- CGe3PbSi3 [Amm2], (010) biaxial strain, ε = +0.75%: HSE06 hybrid DFT (remark: without LO-TO splitting) highest optical phonon frequency at Γ 635 cm^-1
- BiPSiZn [I2_12_12_1]: DFT (PBEsol) (remark: without LO-TO splitting) highest optical phonon frequency at Γ 402 cm^-1
- CrLa2MoO8 [C2], +3% uniaxial strain parallel to [001]: DFT (PBEsol) (remark: without LO-TO splitting) highest optical phonon frequency at Γ 835 cm^-1
- BrH4IRb6 [C2/m]: PET-OMat-S (machine-learned potential) (remark: without LO-TO splitting) highest optical phonon frequency at Γ 649 cm^-1
- Hf5S6Ti [P-62m], (0001) biaxial strain, ε_∥ = +2%, ε_⊥ = 0: PET-OMAD-S (machine-learned potential) (remark: without LO-TO splitting) highest optical phonon frequency at Γ 349 cm^-1
- MgO2Zn [P-4m2], (001) biaxial strain, ε = -1%: DFT (PBEsol) (remark: without LO-TO splitting) highest optical phonon frequency at Γ 618 cm^-1
- GeHgS [P3m1], (0001) biaxial strain, ε = -1.2%: rVV10 (remark: without LO-TO splitting) highest optical phonon frequency at Γ 350 cm^-1
- AsGa3InSb3 [Pmm2], +1.5% strain along [100], no Poisson relaxation: r2SCAN meta-GGA (remark: without LO-TO splitting) highest optical phonon frequency at Γ 232 cm^-1
- C4NbSiV2 [P3m1]: r2SCAN meta-GGA (remark: without LO-TO splitting) highest optical phonon frequency at Γ 748 cm^-1
- AgBHg2S4 [I-4], at the lattice parameters of AgHg2BSe4: r2SCAN meta-GGA (remark: without LO-TO splitting) highest optical phonon frequency at Γ 494 cm^-1
- Na2ZnO2 [I4/mmm]: DFT-LDA (remark: without LO-TO splitting) highest optical phonon frequency at Γ 781 cm^-1
- InO2Sc [R-3m]: r2SCAN meta-GGA (remark: without LO-TO splitting) highest optical phonon frequency at Γ 607 cm^-1